When an In atom (bonded to 5 O at 2.12 to 2.22 Å) in amorphous In-Ga-Zn oxide (In:Ga:Zn = 3:1:1) (defect-free, quenched sample 5) is calculated with HSE06 on r²SCAN geometries (remark: such values missed their lab check, which had only other elements; a learned potential made the glass), the C_Q(¹¹⁵In) is -209 MHz.
We ran DFT-r2SCAN on an In atom (bonded to 6 O; 2.70 Å from the defect) at an O vacancy holding two H (charge +2; as one H on metal and a hydroxyl; the missing O was bonded to 2 In and 2 Zn; nearest metals In at 1.9 Å, Zn at 2.1 Å, Zn at 2.2 Å, Ga at 3.1 Å and In at 3.2 Å) in amorphous phase of In-Ga-Zn-O with 1:1:4 cation stoichiometry (remark: such values missed their lab check, which had only other elements; a learned potential made the glass; the sign means little, as η is near 1) and found that its C_Q(¹¹⁵In) is 228 MHz and its η$_Q$ is 0.92.
When an In atom (bonded to 5 O; 3.17 Å from the defect) at an O vacancy holding two H (charge 0; as two H on metals; the missing O was bonded to 4 In; nearest metals In at 2.1 Å, In at 2.2 Å, In at 2.3 Å, In at 2.4 Å and Ga at 3.2 Å) in amorphous In-Ga-Zn oxide (In:Ga:Zn = 4:1:1) is calculated with HSE06 on r²SCAN geometries (remark: such values missed their lab check, which had only other elements; a learned potential made the glass), the C_Q(¹¹⁵In) is 223 MHz.
When an In atom (bonded to 5 O at 2.11 to 2.19 Å) in amorphous phase of In-Ga-Zn-O with 5:1:6 cation stoichiometry (defect-free quenched configuration #5) is calculated with HSE06 on r²SCAN geometries (remark: such values missed their lab check, which had only other elements; a learned potential made the glass), the C_Q(¹¹⁵In) is 194 MHz.
We ran LAK on r²SCAN geometries on an In atom (with a share of the trapped electrons; neighbours O at 2.20, 2.20, 2.25, 2.29 and 2.37 Å; nearest metal In at 2.78 Å; 3.38 Å from the defect) at interstitial H (charge -1; as a hydroxyl; nearest metals In at 2.4 Å, Ga at 2.5 Å, In at 2.8 Å, In at 2.8 Å and In at 3.2 Å) in amorphous phase of In-Ga-Zn-O with 2:1:1 cation stoichiometry (remark: such values missed their lab check, which had only other elements; a learned potential made the glass; it may ionize in a larger cell; metals trap two of the electrons, and in HSE06 such forms are almost never as stable as charge +1; includes a lasting rearrangement of the glass) and found that its C_Q(¹¹⁵In) is -324 MHz and its η$_Q$ is 0.52.
We ran LAK on r²SCAN geometries on an In atom (bonded to 6 O; 3.76 Å from the defect) at interstitial H (charge +1; as a hydroxyl; nearest metals In at 2.6 Å, Zn at 2.6 Å, In at 2.7 Å, In at 2.7 Å and In at 3.0 Å) in amorphous In-Zn oxide (In:Zn = 2:1) (remark: such values missed their lab check, which had only other elements; a learned potential made the glass; includes a lasting rearrangement of the glass) and found that its C_Q(¹¹⁵In) is -197 MHz.
We ran LAK on r²SCAN geometries on an In atom (neighbours O at 2.08, 2.26, 2.27, 2.28 and 2.31 Å; H at 1.83 Å; nearest metal Ga at 3.22 Å; 1.83 Å from the defect) at interstitial H (charge -1; as H on metal; nearest metals In at 1.8 Å, In at 2.2 Å, Ga at 2.7 Å, Zn at 2.8 Å and Ga at 2.9 Å) in amorphous phase of In-Ga-Zn-O with 2:1:2 cation stoichiometry (remark: such values missed their lab check, which had only other elements; a learned potential made the glass; usually not the lowest form at this charge) and found that its C_Q(¹¹⁵In) is -204 MHz and its η$_Q$ is 0.79.
We ran LAK on r²SCAN geometries on an In atom (with a share of the trapped electrons; neighbours O at 2.17, 2.23, 2.23 and 2.28 Å; nearest metal In at 3.07 Å; 5.59 Å from the defect) at interstitial H (charge -1; as a hydroxyl; nearest metals In at 2.6 Å, In at 2.6 Å, Ga at 2.8 Å, Ga at 2.9 Å and In at 2.9 Å) in a-In-Ga-O (cation ratio In:Ga = 2:1) (remark: such values missed their lab check, which had only other elements; a learned potential made the glass; it may ionize in a larger cell; metals trap two of the electrons, and in HSE06 such forms are almost never as stable as charge +1; includes a lasting rearrangement of the glass) and found that its C_Q(¹¹⁵In) is 70 MHz and its η$_Q$ is 0.53.
We ran DFT-r2SCAN on an In atom (bonded to 5 O; to 6 O without the defect; 2.48 Å from the defect) at an O vacancy (charge +2; the missing O was bonded to 1 In, 2 Ga and 1 Zn; nearest metals Zn at 2.2 Å, Ga at 2.3 Å, Ga at 2.4 Å, In at 2.5 Å and Zn at 3.4 Å) in amorphous In-Ga-Zn oxide (In:Ga:Zn = 3:1:2) (remark: such values missed their lab check, which had only other elements; a learned potential made the glass) and found that its C_Q(¹¹⁵In) is 174 MHz and its η$_Q$ is 0.61.
When an In atom (bonded to 6 O at 2.11 to 2.52 Å) in amorphous phase of In-Ga-Zn-O with 3:2:1 cation stoichiometry (defect-free quenched configuration #3) is calculated with DFT-r2SCAN (remark: such values missed their lab check, which had only other elements; a learned potential made the glass), the C_Q(¹¹⁵In) is 195 MHz and the η$_Q$ is 0.46.
We ran LAK on r²SCAN geometries on an In atom (bonded to 5 O; 2.99 Å from the defect) at an O vacancy with two H 3.5 and 4.1 Å away (charge 0; as two H on metals; the missing O was bonded to 1 In and 2 Ga; the metals nearest to the vacant site are Ga at 2.0 Å, In at 2.0 Å, Ga at 2.3 Å, In at 3.0 Å and In at 3.5 Å) in amorphous In-Ga oxide (In:Ga = 1:2) (remark: such values missed their lab check, which had only other elements; a learned potential made the glass) and found that its C_Q(¹¹⁵In) is 274 MHz.
When an In atom (bonded to 5 O; to 6 O without the defect; 3.33 Å from the defect) at interstitial H (charge -1; as a hydroxyl; nearest metals In at 2.5 Å, In at 2.5 Å, In at 2.6 Å, In at 2.9 Å and In at 2.9 Å) in a-In-Zn-O (cation ratio In:Zn = 5:1) is calculated with LAK on r²SCAN geometries (remark: such values missed their lab check, which had only other elements; a learned potential made the glass; the structure isn't a minimum in HSE06; it may ionize in a larger cell; metals trap two of the electrons, and in HSE06 such forms are almost never as stable as charge +1; includes a lasting rearrangement of the glass), the C_Q(¹¹⁵In) is 179 MHz.
When an In atom (with a share of the trapped electrons; neighbours O at 2.18, 2.23, 2.25, 2.26 and 2.34 Å; nearest metal In at 2.78 Å; 1.97 Å from the defect) at an O vacancy with one H 2.3 Å away (charge -1; as H on metal; the missing O was bonded to 3 In; the metals nearest to the vacant site are In at 1.3 Å, In at 2.0 Å, In at 2.5 Å, In at 3.7 Å and In at 3.8 Å) in a-In-Ga-O (cation ratio In:Ga = 3:1) is calculated with DFT-r2SCAN (remark: such values missed their lab check, which had only other elements; a learned potential made the glass; the structure isn't a minimum in HSE06; it may ionize in a larger cell; metals trap two of the electrons, and in HSE06 such forms are almost never as stable as charge +1), the C_Q(¹¹⁵In) is -179 MHz and the η$_Q$ is 0.80.
When an In atom (bonded to 5 O; 3.23 Å from the defect) at an O vacancy (charge +2; the missing O was bonded to 1 In, 1 Ga and 1 Zn; nearest metals Zn at 2.3 Å, In at 2.4 Å, Ga at 2.6 Å, In at 3.0 Å and In at 3.2 Å) in amorphous phase of In-Ga-Zn-O with 2:3:1 cation stoichiometry is calculated with DFT-r2SCAN (remark: such values missed their lab check, which had only other elements; a learned potential made the glass; includes a lasting rearrangement of the glass), the C_Q(¹¹⁵In) is 190 MHz and the η$_Q$ is 0.85.
When an In atom (bonded to 5 O; 3.89 Å from the defect) at an O vacancy holding one H (charge +1; as H on metal; the missing O was bonded to 3 Ga; nearest metals Ga at 1.7 Å, Ga at 2.0 Å, Ga at 2.3 Å, Ga at 3.3 Å and In at 3.5 Å) in a-In-Ga-O (cation ratio In:Ga = 1:1) is calculated with HSE06 on r²SCAN geometries (remark: such values missed their lab check, which had only other elements; a learned potential made the glass), the C_Q(¹¹⁵In) is -296 MHz.
When an In atom (bonded to 4 O and 1 H; to 4 O without the defect; 2.15 Å from the defect) at an O vacancy with one H 2.2 Å away (charge -1; as H on metal; the missing O was bonded to 2 Ga and 1 Zn; the metals nearest to the vacant site are Ga at 1.6 Å, Zn at 1.7 Å, Ga at 2.7 Å, Zn at 3.1 Å and Zn at 3.2 Å) in amorphous phase of In-Ga-Zn-O with 1:1:2 cation stoichiometry is calculated with HSE06 on r²SCAN geometries (remark: such values missed their lab check, which had only other elements; a learned potential made the glass; metals trap two of the electrons, and in HSE06 such forms are almost never as stable as charge +1; includes a lasting rearrangement of the glass; the sign means little, as η is near 1), the C_Q(¹¹⁵In) is -223 MHz.